Simulation summary

| crystal | symmetry | theory | result |
|---|---|---|---|
| Sr2MgCu3Sb4 | P-4m2, no. 115 | r²SCAN | mean Bader atomic volume of strontium 20.1 Å^3; mean Bader atomic volume of magnesium 6.9 Å^3; mean Bader atomic volume of copper 17.5 Å^3; mean Bader atomic volume of antimony 34.6 Å^3 |
| MgPtCuGa | F-43m, no. 216 | r²SCAN | mean Bader atomic volume of magnesium 5.1 Å^3; mean Bader atomic volume of platinum 24.7 Å^3; mean Bader atomic volume of copper 14.5 Å^3; mean Bader atomic volume of gallium 13.6 Å^3 |
| HfFeIr | Imma, no. 74 | r²SCAN | mean Bader atomic volume of hafnium 13.5 Å^3; mean Bader atomic volume of iron 12.1 Å^3; mean Bader atomic volume of iridium 21.2 Å^3 |
| Zn4GaAl5 | C2/m, no. 12 | r²SCAN | mean Bader atomic volume of zinc 17.3 Å^3; mean Bader atomic volume of gallium 19.9 Å^3; mean Bader atomic volume of aluminum 14.1 Å^3 |
| FeNb4C2S4 | P2/m, no. 10 | r²SCAN | mean Bader atomic volume of iron 10.3 Å^3; mean Bader atomic volume of niobium 11.7 Å^3; mean Bader atomic volume of carbon 11.9 Å^3; mean Bader atomic volume of sulfur 20.9 Å^3 |
| La2NiGa3 | Fmmm, no. 69 | r²SCAN | mean Bader atomic volume of lanthanum 23.7 Å^3; mean Bader atomic volume of nickel 20.1 Å^3; mean Bader atomic volume of gallium 23.3 Å^3 |
| Y6C4Te | Cmcm, no. 63 | r²SCAN | mean Bader atomic volume of yttrium 15.7 Å^3; mean Bader atomic volume of carbon 21.5 Å^3; mean Bader atomic volume of tellurium 38.0 Å^3 |
| Ne | Fm-3m | r2SCAN+rVV10 | mean Bader atomic volume of neon 16.0 Å^3 |
| Sr3Ni4Ga4 | I-43m, no. 217 | r²SCAN | mean Bader atomic volume of strontium 18.9 Å^3; mean Bader atomic volume of nickel 16.6 Å^3; mean Bader atomic volume of gallium 22.5 Å^3 |
| Y3Ir2Si | Pnma, no. 62 | r²SCAN | mean Bader atomic volume of yttrium 16.6 Å^3; mean Bader atomic volume of iridium 34.1 Å^3; mean Bader atomic volume of silicon 16.6 Å^3 |
| C12H14CdCl2N2 | P21/c | r2SCAN+rVV10 | mean Bader atomic volume of nitrogen 13.6 Å^3; mean Bader atomic volume of hydrogen 6.3 Å^3; mean Bader atomic volume of cadmium 15.7 Å^3; mean Bader atomic volume of carbon 10.1 Å^3; mean Bader atomic volume of chlorine 31.3 Å^3 |
| RbNaBeBr4 | P21/m, no. 11 | r2SCAN+rVV10 | mean Bader atomic volume of rubidium 28.5 Å^3; mean Bader atomic volume of sodium 10.1 Å^3; mean Bader atomic volume of beryllium 2.1 Å^3; mean Bader atomic volume of bromine 40.2 Å^3 |
| CsMnSe2 | C2/c, no. 15 | r2SCAN+rVV10 | mean Bader atomic volume of cesium 38.5 Å^3; mean Bader atomic volume of manganese 13.3 Å^3; mean Bader atomic volume of selenium 38.4 Å^3 |
| Sr7Ca2 | P-62m, no. 189 | r²SCAN | mean Bader atomic volume of strontium 48.4 Å^3; mean Bader atomic volume of calcium 71.2 Å^3 |
| Ca4SnAs | P4/mmm, no. 123 | r²SCAN | mean Bader atomic volume of calcium 17.4 Å^3; mean Bader atomic volume of tin 68.1 Å^3; mean Bader atomic volume of arsenic 53.5 Å^3 |
| BaB4Se7 | Pmn21, no. 31 | r²SCAN | mean Bader atomic volume of barium 26.7 Å^3; mean Bader atomic volume of boron 7.0 Å^3; mean Bader atomic volume of selenium 26.3 Å^3 |